Within revPBE+D3(BJ), GaBAsSb [R3m, rhombohedral] (remark: doubtful) is found to have an effective mass of electrons of 0.33 m_e. Ag2Cu2OS [Cmm2, orthorhombic] (-3% uniaxial deformation along [100], cell otherwise fixed) was studied in DFT-PBE, where its effective mass of electrons equals 0.61 m_e. Na2HgO2 [I4/mmm, tetragonal] (ε_biax = +2.4% in the (001) plane) was studied in PW91, where its effective mass of electrons equals 0.56 m_e. Within AM05, SnSiO4 [P21] (+1.2% uniaxial strain along [100]) is found to have an effective mass of electrons of 0.56 m_e. ordered Hf0.5Ti0.5SiO4 [I-4m2, tetragonal] (ε_biax = -2.4% in the (001) plane) was studied in DFT-PBE (remark: doubtful), where its effective mass of electrons equals 3.14 m_e. ordered Sn0.5Ge2Si0.5N4 [R3m, rhombohedral] was studied in DFT (LDA), where its effective mass of electrons equals 0.22 m_e. Within PBE+D3(BJ), ScBN2 [R3] (on the lattice of AlBN2) is found to have an effective mass of electrons of 0.35 m_e. Within revPBE+D3(BJ), SD-Li2PNO2 (biaxially strained by +3% in the (010) plane, cell otherwise fixed) is found to have an effective mass of electrons of 0.56 m_e. Within r2SCAN+rVV10, YAlBN3 [Cmcm, orthorhombic] is found to have an effective mass of electrons of 0.48 m_e. Hf2ZrTiO8 [Amm2] was studied in DFT-PBE (remark: doubtful), where its effective mass of electrons equals 1.34 m_e. CuTe2Cl [P2_1/c, monoclinic] was studied in PBE+D3(BJ), where its effective mass of electrons equals 0.59 m_e. CaAg2O2 [I4_1/amd, tetragonal] was studied in DFT-r2SCAN, where its effective mass of electrons equals 0.87 m_e. AgLi3Se2 [Cmme, orthorhombic] was studied in DFT-PBE, where its effective mass of electrons equals 0.36 m_e. Within PW91, cubic double perovskite Sr2GaSbO6 is found to have an effective mass of electrons of 0.20 m_e. Within r2SCAN+rVV10, ordered Y3Sc0.5In0.5N4 [C2/m, monoclinic] (+2.25% uniaxial deformation along [001]) is found to have an effective mass of electrons of 0.28 m_e. Within DFT (LDA), gallium orthotantalate [P3_121, trigonal] is found to have an effective mass of electrons of 0.67 m_e. Within LAK, AlAsO4 [P3121] (on the lattice of AlPO4) is found to have an effective mass of electrons of 0.46 m_e. ordered Al0.25Ga0.75P [P-43m, cubic] was studied in DFT-r2SCAN, where its effective mass of electrons equals 0.32 m_e. ordered Mg0.2Zn0.8O [R3m, rhombohedral] (ε_biax = -1.5% in the (0001) plane) was studied in DFT-PBE, where its effective mass of electrons equals 0.18 m_e. KYSn2O6 [Fm-3m, cubic] was studied in SCAN, where its effective mass of electrons equals 0.24 m_e. Within optB88-vdW, LiBiZr2O6 [P4/mmm, tetragonal] is found to have an effective mass of electrons of 0.46 m_e. Pb2SnTiO6 [P2_1/c, monoclinic] (biaxially strained by +3% in the (001) plane, cell otherwise fixed) was studied in DFT-PBEsol, where its effective mass of electrons equals 0.47 m_e. CsAgF2 [R-3m, rhombohedral] was studied in PBEsol+U, where its effective mass of electrons equals 0.44 m_e. ScCa2TaO6 [Pmm2, orthorhombic] was studied in LAK (remark: doubtful), where its effective mass of electrons equals 0.84 m_e.